Computed values

## fcc Cu(111) with one adsorbed Cl atom per cell, 89 Å² surface cell
DFT-r2SCAN results
avg. Cu-Cl bond length, deposit–substrate: 2.36 Å